HSE06 predicts that SnSi2Ge6C [Cm, monoclinic] has a formation energy referenced to the Cm phases of SnSi8C and SnGe8C of 10.35 meV per atom.

r²SCAN+SOC predicts that SnSi4Ge4C [Cm, monoclinic] (remark: doubtful: it includes the strain energy of another functional's geometry) has a formation energy referenced to the Cm phases of SnSi8C and SnGe8C of -20.56 meV per atom.